Calculated properties

Compound	System	Method	Remark	Result
O vacancy with added S near the amorphous ZrO2/amorphous Al2O3 interface	0.1 angstroms inside the Al2O3 (amorphous) from interface 1	HSE06	one site in one model; includes a wider rearrangement of the stack; a lower structure may be missing; not checked against measurements	detachment energy of sulfur as a free atom, with the charge state staying at +2 1.30 eV; energy released on binding a free S atom, with the Fermi level at mid-gap of amorphous ZrO2 1.93 eV
As dangling bond backed by one each of Al, Ga and In, with an S atom added, near the interface of Al2O3 on As-terminated In0.5Ga0.5As(001)	bottom As-terminated (001) In0.5Ga0.5As/Al2O3 interface #2, site 0.8 Å into In0.5Ga0.5As	r²SCAN	one site in one model; the defect moves or rebonds away from this site; the site was built around H, so may be tight; a lower structure may be missing; the passivant also bonds to other atoms; not checked against measurements	detachment energy of sulfur as a free atom, with the charge state staying at +1 3.11 eV; binding energy (BE) relative to gas-phase atomic S (EF − E_VBM = 0 in In0.5Ga0.5As, positive means bound) 3.39 eV
near-interface Si dangling bond (back bonds to two Si, one O) with S added, HfO2/SiO2 on Si(001)	0.6 Å into the silicon from its upper (001) interface with SiO2 (interface 1)	r²SCAN	one site in one model; the site was built around H, so may be tight; a lower structure may be missing; the passivant also bonds to other atoms; its rebonding leaves an atom further out short of a bond; not checked against measurements	detachment energy of sulfur as a free atom, with the charge state staying at 0 3.73 eV; Eb vs. free S atom (EF = EV of Si, positive if bound) 3.61 eV